r2SCAN+rVV10 predicts that PtGeTe4 (C2/m) has a real part of the dielectric constant at a wavelength of 633 nm of -7.0 and an imaginary dielectric function ε2(633 nm) of 29.
r2SCAN+rVV10 gives ScTeSe (Cmcm) a real part of the dielectric constant at a wavelength of 633 nm of 9.4 and an imaginary dielectric function ε2(633 nm) of 7.9.
r²SCAN predicts that Sc2CoCuGa4 (Amm2) has a real part of the dielectric constant at a wavelength of 633 nm of 1.8 and an imaginary dielectric function ε2(633 nm) of 22.
r²SCAN predicts that Y6ZnIn5 (Cmmm) has a real part of the dielectric constant at a wavelength of 633 nm of -3.5 and an imaginary dielectric function ε2(633 nm) of 25.